Calculated properties

Ni2InSbO6 in R3, gap: HSE06, wavelength: 589, thickness: 500 by r²SCAN+U -> computed Kane energy at the minimum direct band gap 0.28 eV
TiGeO4 in Cmmm by r²SCAN -> computed Kane energy at the minimum direct band gap 0.00 eV
garnet-type La3Sc2Ga3O12 by r²SCAN -> computed Kane energy at the minimum direct band gap 1.90 eV
rhombohedral perovskite LaAlO3, gap: HSE06, wavelength: 589, thickness: 500 by r²SCAN -> computed Kane energy at the minimum direct band gap 0.02 eV
Ba2Sc2O5 in Pbam by r²SCAN -> computed Kane energy at the minimum direct band gap 0.01 eV
rhombohedral LaGaO3 in R-3c by r²SCAN -> computed Kane energy at the minimum direct band gap 2.38 eV
Al2GeSe in I-42d, gap: HSE06, wavelength: 589, thickness: 500 by r²SCAN+rVV10 -> computed Kane energy at the minimum direct band gap 0.08 eV
Zn3BeS4 in R3m by r²SCAN -> computed Kane energy at the minimum direct band gap 6.94 eV